formula  case  functional  remark  result
HBr on an a-SiO2 slab with a surface density of 4.1 F per nm²  molecular adsorbate, areal density 0.69 nm⁻²  r2SCAN+rVV10  not checked against measurements; one small patch, and a learned potential made the glass; the surface is metastable, as it has a lower form  ΔE_ads (negative means binding) -0.30 eV
dicobalt hexacarbonyl tert-butylacetylene adsorbed on TiN(111), with a full layer of NH in the places of the next N  molecular adsorbate, areal density 0.68 nm⁻²  rev-vdW-DF2  not checked against measurements; an idealized termination  ΔE_ads (negative means binding) -1.03 eV
CH3 adsorbed on the MeCp-precovered Ir(111) surface (1.9 MeCp/nm²)  1.61 nm² surface supercell  r2SCAN+rVV10//rev-vdW-DF2  the same calculation in rev-vdW-DF2 missed its lab check on clean surfaces  binding energy to the surface (negative if bound) -2.14 eV
SiMe3(NHSiMe3) adsorbed on bare MgO(100)  coverage 0.71 per nm², intact  r2SCAN+rVV10  not checked against measurements  ΔE_ads (negative means binding) -0.73 eV
SiH2I2 adsorbed on amorphous Al2O3 with 7.2 OH per nm²  coverage 0.90 per nm², intact  r2SCAN+rVV10  not checked against measurements; partly dissociated, with a bond stretched by over 18%; one small patch, and a learned potential made the glass; the surface is metastable, as it has a lower form; a bond of the surface opens  ΔE_ads (negative means binding) -1.36 eV
Al(CH2CHCH2)(C2H5)2 adsorbed on the Al/Ni termination of NiAl(110)  -  r2SCAN+rVV10//rev-vdW-DF2  the same calculation in rev-vdW-DF2 missed its lab check  binding energy to the surface (negative if bound) -1.72 eV; formation energy E_f with respect to solid aluminum and gaseous CH4 and H2 5.07 eV
trimethyl(pyrrolidino)silane adsorbed on bare Ru(0001)  coverage 0.99 per nm², intact  rev-vdW-DF2  the same calculation in r2SCAN+rVV10 missed its lab check  ΔE_ads (negative means binding) -1.20 eV
SiH3Cl adsorbed on Mo/Si-terminated tetragonal MoSi2(110)  -  rev-vdW-DF2  this method missed its lab check  binding energy to the surface (negative if bound) -1.61 eV; ΔE_form with SiH4, HCl and H2 gases as the energy reference -2.37 eV
adsorbed SiH2 on a bare monoclinic HfO2 (-111) surface  molecular adsorbate, areal density 0.76 nm⁻²  rev-vdW-DF2//r2SCAN+rVV10  not checked against measurements; a bond of the surface opens  ΔE_ads (negative means binding) -1.65 eV
CO adsorbed on bare θ-TaN(0001), ending in Ta  molecular adsorbate, areal density 1.12 nm⁻²  vdW-DF2  the same calculation in r2SCAN+rVV10 missed its lab check; the surface is metastable, as it has a lower form  ΔE_ads (negative means binding) -2.14 eV
SiH3I adsorbate on the Si termination of TiSi(210) (axis convention b < c < a)  -  optB88-vdW//rev-vdW-DF2  the same calculation in rev-vdW-DF2 missed its lab check  binding energy to the surface (negative if bound) -1.68 eV; ΔE_form with SiH4, HI and H2 gases as the energy reference -2.35 eV
SiMe3(NEt2) adsorbed on W(110), with half a layer of O in threefold hollows (2×1)  molecular adsorbate, areal density 0.88 nm⁻²  rev-vdW-DF2  not checked against measurements  ΔE_ads (negative means binding) -0.82 eV
Zr(NMe2)4 adsorbed on bare Ta(110)  coverage 0.81 per nm², intact  r2SCAN+rVV10  this method missed its lab check  ΔE_ads (negative means binding) -3.69 eV
SiH3Br adsorbed on Si-terminated NbSi2(10-12)  -  rev-vdW-DF2  this method missed its lab check  binding energy to the surface (negative if bound) -1.01 eV; ΔE_form with SiH4, HBr and H2 gases as the energy reference -1.74 eV
AlCl3 adsorbed on zinc-blende ZnS(110), with one H2S for each top Zn, a third of them split into SH and H  molecular adsorbate, areal density 0.82 nm⁻²  HSE06-D3//r2SCAN+rVV10  not checked against measurements; counts from the monomer, though the vapour can be largely dimers  ΔE_ads (negative means binding) -1.78 eV
(2,4-dimethylpentadienyl)(ethylcyclopentadienyl)ruthenium adsorbed on β-Si3N4(0001) with 6.0 F and 6.0 NH per nm²  molecular adsorbate, areal density 0.67 nm⁻²  ωB97M-V//r2SCAN+rVV10  not checked against measurements  ΔE_ads (negative means binding) -0.75 eV